DFT results

- vacant O site near the junction of SiO$_2$ with the (001) surface of Si, 0.3 Å from interface 1 on the Si side: r2SCAN (remark: one site in one model; shallow levels aren't counted) most stable charge state over the full Si bandgap 0.00 e
- near-interface P_Si in the Si$_4$O$_5$N$_2$/Si(001) system, 3.5 Å from interface 1 on the Si side: HSE06 (remark: one site in one model; shallow levels aren't counted) most stable charge state over the full Si bandgap 1 e
- Si_3≡Si• plus SH near the Si(001) interface with Al$_2$O$_3$, 0.9 Å below the upper Al$_2$O$_3$/Si(001) interface (interface 1), in the Si: HSE06 (remark: one site in one model; shallow levels aren't counted; a lower structure may be missing; the passivant also bonds to other atoms) most stable charge state over the full Si bandgap 0.00 e
- P on Si's site with added H near the interface of HfO2/SiO2 on Si(001), 3.1 Å below the upper SiO$_2$/Si(001) interface (interface 1), in the Si: TASK (remark: one site in one model; shallow levels aren't counted; the passivant doesn't stay bonded at the defect) most stable charge state over the full Si bandgap 0.00 e